Simulation summary

Compound	Space group	System	Theory	Formation enthalpy [eV per atom]	experimental value
NiSO3·5H2O	P1	-	r2SCAN+rVV10	-1.1	-
K2Hg3Se4	Pnma	no spin	r2SCAN+rVV10	-0.7	-
tetragonal Fe₄Ir₄B	P4/mmm	-	r2SCAN	-0.1	-
triclinic Cr₃V₃O₁₀	P1̄	-	r2SCAN+U	-2.4	-
tetragonal BaMgMnBi₂	P4/nmm	-	r2SCAN	-0.7	-
cubic sodium tetrathiotantalate	I4̄3m	-	r2SCAN	-1.3	-
Na3Mn2FeO6	C2/m	-	r2SCAN+U+rVV10	-1.9	-
rock-salt lanthanum monoxide	-	-	r2SCAN+rVV10	-3.1	-
Ba2PdI4	P4/mmm	-	r2SCAN+rVV10	-1.4	-
rock-salt VC	Fm-3m	-	r2SCAN	-0.5	formation enthalpy = -100.9 kJ/mol (NaCl type)
trigonal BiThTe₂	P3̄m1	-	r2SCAN+rVV10	-1.0	-
trigonal PbNi₃O₆	P3̄1m	-	r2SCAN+U	-1.0	-
tetragonal Li₅Mn₃Sb₄	I4̄2m	-	r2SCAN	-0.5	-
cubic FeCo₄Al₃	Im3̄m	-	r2SCAN	-0.4	-
KFe2O4	R-3	-	r2SCAN	-1.6	-
α-molybdenum(III) chloride	C2/m	-	r2SCAN+D4	-1.3	formation enthalpy = -403.3 kJ/mol (α, 298.15 K)
tetragonal Zr₄Ru₄Ir₃As₆	I4/mmm	-	PBE	-0.6	-
tetragonal tellurium(IV) oxide	P4₁2₁2	-	r2SCAN	-1.0	TeO2 (orthorhombic, Pbca): formation enthalpy = -323 kJ/mol
tetragonal U₂N₂Te	I4/mmm	-	r2SCAN+rVV10	-1.7	-
monoclinic Ni₉O₁₀	C2/m	-	r2SCAN+U	-1.1	-
tetragonal BaSrCa₂	P4/mmm	-	r2SCAN	0.0	-
rhombohedral NaCu₄Sb₂	R3̄m	-	r2SCAN	-0.1	-
rhombohedral BeCm₂TiO₆	R3	-	r2SCAN	-3.3	-
rhombohedral KTi₄CO₄	R3̄m	NM calculation	r2SCAN	-2.3	-